Simulation summary

[HSE12s] manganese iridium cobalt germanide (MnIrCoGe) (F-43m) (remark: without LO-TO splitting): highest optical phonon frequency at Γ = 255 cm-1
[SCAN+rVV10] magnesium cyanamide (MgCN2) (R-3m): conduction-band effective mass = 0.92 m₀